With PBEsol, we obtain for Ti at the Cu position in stannite-type copper cadmium tin selenide (1 of 10 replaced) (remark: doubtful) a net spin moment of the cell of 0.235 μB and a largest spin moment on one atom of 0.080 μB. With r2SCAN, we obtain for intermetallic Nb₃Mo (P4/mmm, tetragonal) a lattice constant a of 4.607 Å, a lattice constant c of 3.255 Å, a density of 9.006 g/cm³, a mean distance to the nearest neighbour of 2.820 Å and a mean distance from Mo to its 8 nearest neighbours of 2.820 Å.